Calculated properties

At the r2SCAN meta-GGA level, orthorhombic ordered Ba₀.₂₅Sr₀.₇₅Al₂ (#25) shows a ΔH_f of -0.3 eV per atom.
According to RPBE, the (111) surface of PdIn2 (Fm-3m) has a DFT-RPBE adsorption energy E_ads of C of 4.68 eV, an E_ads of CH₃ (RPBE) of 1.05 eV and a RPBE adsorption energy of C relative to that of CH₃ of 3.63 eV.
According to r2SCAN meta-GGA, rhombohedral Ti₃Ta₂Ag₂C₃ (#160) has an atomic volume of 14 A^3/atom.
At the HSE06 with PBE spin-orbit shift and PBE potential alignment level, the Ge homojunction with As–Ga pairs under +2.1% strain (remark: positive if it keeps its carrier in the second material) shows a valence-band offset ΔE_v of -0.373 eV and a conduction band discontinuity of 0.373 eV.